[LDA+U] Sr2HfTiO6 (Pmm2): mean electron mass = 1.28 electron masses
[PBE+D3(BJ)] In3Al4P3As4 (R3m), at 4.5 GPa: mean electron mass = 0.36 electron masses
[DFT-PBE] HfZrO4 (hafnium zirconate) (Pc), [010] axis strained uniaxially by +1.6% (remark: doubtful): mean electron mass = 2.09 electron masses
[revPBE] ScPdSb (F-43m), same cell size and shape as ScNiSb: mean electron mass = 0.77 electron masses